- Ra3YbNb2O9 (space group P-3m1): r2SCAN magnetic moment on the ytterbium atom 0.37 Bohr magnetons, magnetic moment on the niobium atom -0.08 Bohr magnetons
- C7H14Ag2N4S2 (space group P-1): r2SCAN+rVV10 number of electrons in occupied 4d states per Ag atom 9.8, band center ε_4d − E_VBM of occupied Ag states -2.58 eV, number of electrons in occupied 2p states per C atom 2.7, band center ε_2p − E_VBM of occupied C states -5.23 eV, number of electrons in occupied 2p states per N atom 3.9, band center ε_2p − E_VBM of occupied N states -5.13 eV